Computed values

crystal  space group  case  method  remark  result
monoclinic HfO₂  P2₁/c  substitutional indium impurity at the hafnium site neighboring a substitutional silicon impurity at the hafnium site, charge-state-specific ground-state geometry  r2SCAN  not checked against measurements  ΔV_rel (q = -1, E_F = E_V) 4.9 Å³; ΔV_rel (q = -1, E_F = E_C) 4.1 Å³; sensitivity of the defect formation energy to biaxial tensile strain in the (001) plane, charge state -1, electron chemical potential at the VBM 15 meV/%; first derivative of the defect formation energy with respect to tensile strain, [100] uniaxial stress, q = -1, Fermi level pinned at the top of the valence band -109 meV/%
3C-SiC  F-43m  Pt on Si's site, in its lowest form at each charge  DD-r²SCAN  the spin is unsure; not checked against measurements  defect relaxation volume for q = 0 6.7 Å³; minimum dE_f/dε over defect orientations for biaxial tensile strain in the (001) plane, charge state 0 -209 meV/%; biaxial strain coefficient of the defect formation energy ((001) plane, tensile positive), highest value over all orientations, charge state 0 -95 meV/%; strain derivative of the defect formation energy for uniaxial stress along [110] (tensile strain positive), charge state 0, minimum over defect orientations -111 meV/%; strain sensitivity of the defect formation energy under [110] uniaxial tensile stress, signed maximum over orientations (q = 0) -50 meV/%
α-quartz SiO2  P3221  C on O's site next to interstitial K, in its lowest form at each charge  HSE06  not checked against measurements  ΔV_rel (q = -1, E_F = E_V) 25.4 Å³; ΔV_rel (q = -1, E_F = E_C) 8.5 Å³; sensitivity of the defect formation energy to biaxial tensile strain in the (001) plane, charge state -1, electron chemical potential at the VBM -104 meV/%; strain derivative of the defect formation energy for uniaxial stress along [100] (tensile strain positive), charge state -1, E_F at the VBM, minimum over defect orientations -72 meV/%; formation energy change per unit tensile strain under [100] uniaxial stress, highest value over orientations, q = -1, E_F at the valence band maximum -27 meV/%
Si2N2O  Cmc21  C on N's site next to a vacancy of N, in its lowest form at each charge  DD-r²SCAN  not checked against measurements  ΔV_rel (q = -1, E_F = E_V) 3.1 Å³; ΔV_rel (q = -1, E_F = E_C) -7.0 Å³
HfSiO₄  I4₁/amd  substitutional aluminum impurity at the silicon site neighboring a substitutional phosphorus impurity at the silicon site, charge-state-specific ground-state geometry  DD-r²SCAN  not checked against measurements  defect relaxation volume for q = 0 2.7 Å³; dE_f/dε for biaxial strain in the (001) plane, tension positive, q = 0 -33 meV/%; strain derivative of the defect formation energy under uniaxial tension along [100], charge state 0 -15 meV/%
zinc-blende ZnSe  F-43m  As on Se's site, in its lowest form at each charge  DD-r²SCAN  the spin is unsure; not checked against measurements  ΔV_rel (q = +1, E_F = E_V) 18.3 Å³; ΔV_rel (q = +1, E_F = E_C) 29.5 Å³; (dE_f/dε_∥)_min over orientations, (001) biaxial strain, tension positive, q = +1, E_F = E_VBM -104 meV/%; (dE_f/dε_∥)_max over orientations, (001) biaxial strain, tension positive, q = +1, E_F = E_VBM 19 meV/%; strain derivative of the defect formation energy for uniaxial stress along [110] (tensile strain positive), charge state +1, E_F at the VBM, minimum over defect orientations -54 meV/%; formation energy change per unit tensile strain under [110] uniaxial stress, highest value over orientations, q = +1, E_F at the valence band maximum 44 meV/%
α-Al2O3  R-3c  Cl on O's site next to Hf on Al's site, in its lowest form at each charge  HSE06  the pair may not be bound; not checked against measurements  ΔV_rel (q = +2, E_F = E_V) 21.4 Å³; ΔV_rel (q = +2, E_F = E_C) 37.8 Å³; sensitivity of the defect formation energy to biaxial tensile strain in the (001) plane, charge state +2, electron chemical potential at the VBM -419 meV/%; strain derivative of the defect formation energy for uniaxial stress along [100] (tensile strain positive), charge state +2, E_F at the VBM, minimum over defect orientations -182 meV/%; formation energy change per unit tensile strain under [100] uniaxial stress, highest value over orientations, q = +2, E_F at the valence band maximum -127 meV/%
ZnTe  F-43m  Bi on Zn's site, in its lowest form at each charge  HSE06  not checked against measurements  ΔV_rel (q = +1, E_F = E_V) 31.8 Å³; ΔV_rel (q = +1, E_F = E_C) 49.3 Å³; sensitivity of the defect formation energy to biaxial tensile strain in the (001) plane, charge state +1, electron chemical potential at the VBM -87 meV/%; first derivative of the defect formation energy with respect to tensile strain, [110] uniaxial stress, q = +1, Fermi level pinned at the top of the valence band -43 meV/%
Co  Fm3̄m  substitutional zirconium impurity  RPBE  this method missed its lab check  relaxation volume 10.0 Å³; dE_f/dε for biaxial strain in the (111) plane, tension positive -172 meV/%; strain coefficient of the formation energy for uniaxial stress along [100], tension positive -32 meV/%
GaN  -  substitutional arsenic impurity at the nitrogen site neighboring a substitutional calcium impurity at the gallium site, charge-state-specific ground-state geometry  DD-r²SCAN  not checked against measurements  defect relaxation volume for q = 0 26.5 Å³; dE_f/dε for biaxial strain in the (001) plane, tension positive, q = 0 -715 meV/%; strain derivative of the defect formation energy under uniaxial tension along [100], charge state 0 -241 meV/%
tetragonal GeO₂  -  vanadium in an interstitial position, ground-state configuration along the migration path  PBEsol  not checked against measurements  ΔV_rel (q = +2, E_F = E_V) 19.5 Å³; ΔV_rel (q = +2, E_F = E_C) 35.9 Å³
W  Im-3m  Mn on W's site next to a vacancy of W, in the lowest form on its migration path  RPBE  the same calculation in PBEsol missed its lab check  relaxation volume -8.2 Å³
AlN  -  substitutional titanium impurity at the aluminum site neighboring a substitutional zirconium impurity at the aluminum site, charge-state-specific ground-state geometry  DD-r²SCAN  not checked against measurements  defect relaxation volume for q = 0 13.6 Å³; dE_f/dε for biaxial strain in the (001) plane, tension positive, q = 0 -472 meV/%; strain derivative of the defect formation energy for uniaxial stress along [100] (tensile strain positive), charge state 0, minimum over defect orientations -174 meV/%; strain sensitivity of the defect formation energy under [100] uniaxial tensile stress, signed maximum over orientations (q = 0) -165 meV/%
diamond cubic Si  Fd-3m  Au on Si's site next to Ga on Si's site, in its lowest form at each charge  r2SCAN  the spin is unsure  defect relaxation volume for q = 0 6.4 Å³; dE_f/dε for biaxial strain in the (001) plane, tension positive, q = 0 -49 meV/%; strain derivative of the defect formation energy for uniaxial stress along [110] (tensile strain positive), charge state 0, minimum over defect orientations -56 meV/%; strain sensitivity of the defect formation energy under [110] uniaxial tensile stress, signed maximum over orientations (q = 0) 10 meV/%
cubic Y2O3  Ia-3  Zn on Y's site next to a vacancy of Y, in the lowest form on its migration path  PBEsol  the pair may not be bound; a rival form or path lies close; not checked against measurements  ΔV_rel (q = -4, E_F = E_V) 12.5 Å³; ΔV_rel (q = -4, E_F = E_C) -3.9 Å³
Ge  -  substitutional aluminum impurity neighboring a substitutional nitrogen impurity, charge-state-specific ground-state geometry  DD-r²SCAN  -  defect relaxation volume for q = 0 -25.6 Å³; dE_f/dε for biaxial strain in the (001) plane, tension positive, q = 0 154 meV/%; strain derivative of the defect formation energy for uniaxial stress along [110] (tensile strain positive), charge state 0, minimum over defect orientations 71 meV/%; strain sensitivity of the defect formation energy under [110] uniaxial tensile stress, signed maximum over orientations (q = 0) 79 meV/%
Nb₄N₃  I4/mmm  V_Nb–H complex, most stable of the nonequivalent Nb vacancy sites, H neighboring 5 Nb  r2SCAN  rough, from a coarse k-mesh  relaxation volume -3.0 Å³
C  Fd-3m  S on C's site next to S on C's site, in its lowest form at each charge  DD-r²SCAN  -  ΔV_rel (q = +1, E_F = E_V) 15.3 Å³; ΔV_rel (q = +1, E_F = E_C) 16.2 Å³; (dE_f/dε_∥)_min over orientations, (001) biaxial strain, tension positive, q = +1, E_F = E_VBM -966 meV/%; (dE_f/dε_∥)_max over orientations, (001) biaxial strain, tension positive, q = +1, E_F = E_VBM -718 meV/%; strain derivative of the defect formation energy for uniaxial stress along [110] (tensile strain positive), charge state +1, E_F at the VBM, minimum over defect orientations -670 meV/%; formation energy change per unit tensile strain under [110] uniaxial stress, highest value over orientations, q = +1, E_F at the valence band maximum -286 meV/%
zinc-blende CdTe  F-43m  Bi on Cd's site, in its lowest form at each charge  DD-r²SCAN  not checked against measurements  ΔV_rel (q = +1, E_F = E_V) 23.5 Å³; ΔV_rel (q = +1, E_F = E_C) 36.9 Å³; sensitivity of the defect formation energy to biaxial tensile strain in the (001) plane, charge state +1, electron chemical potential at the VBM -40 meV/%; first derivative of the defect formation energy with respect to tensile strain, [110] uniaxial stress, q = +1, Fermi level pinned at the top of the valence band -20 meV/%
zinc-blende GaAs  F-43m  N on As's site next to Sn on Ga's site, in its lowest form at each charge  r2SCAN  -  defect relaxation volume for q = 0 -13.2 Å³; dE_f/dε for biaxial strain in the (001) plane, tension positive, q = 0 68 meV/%; strain derivative of the defect formation energy for uniaxial stress along [110] (tensile strain positive), charge state 0, minimum over defect orientations 10 meV/%; strain sensitivity of the defect formation energy under [110] uniaxial tensile stress, signed maximum over orientations (q = 0) 58 meV/%
bixbyite In₂O₃  Ia3̄  substitutional hafnium impurity at the indium site neighboring the oxygen self-interstitial, charge-state-specific ground-state geometry  HSE06  not checked against measurements  ΔV_rel (q = -1, E_F = E_V) 6.6 Å³; ΔV_rel (q = -1, E_F = E_C) 0.6 Å³; (dE_f/dε_∥)_min over orientations, (001) biaxial strain, tension positive, q = -1, E_F = E_VBM -79 meV/%; (dE_f/dε_∥)_max over orientations, (001) biaxial strain, tension positive, q = -1, E_F = E_VBM -66 meV/%; strain derivative of the defect formation energy for uniaxial stress along [110] (tensile strain positive), charge state -1, E_F at the VBM, minimum over defect orientations -52 meV/%; formation energy change per unit tensile strain under [110] uniaxial stress, highest value over orientations, q = -1, E_F at the valence band maximum 5 meV/%
Ni  -  tantalum-vacancy complex, ground-state configuration along the migration path  PBEsol  the same calculation in RPBE missed its lab check  relaxation volume 2.0 Å³
zircon-type ZrSiO₄  -  gold in an interstitial position, ground-state configuration along the migration path  r2SCAN  a rival form or path lies close; not checked against measurements  ΔV_rel (q = -1, E_F = E_V) 15.2 Å³; ΔV_rel (q = -1, E_F = E_C) 10.8 Å³
rutile SnO2  P42/mnm  Zn on Sn's site next to a vacancy of O, in its lowest form at each charge  HSE06  not checked against measurements  ΔV_rel (q = +2, E_F = E_V) 2.5 Å³; ΔV_rel (q = +2, E_F = E_C) 20.1 Å³; sensitivity of the defect formation energy to biaxial tensile strain in the (001) plane, charge state +2, electron chemical potential at the VBM 38 meV/%; strain derivative of the defect formation energy for uniaxial stress along [100] (tensile strain positive), charge state +2, E_F at the VBM, minimum over defect orientations -26 meV/%; formation energy change per unit tensile strain under [100] uniaxial stress, highest value over orientations, q = +2, E_F at the valence band maximum 42 meV/%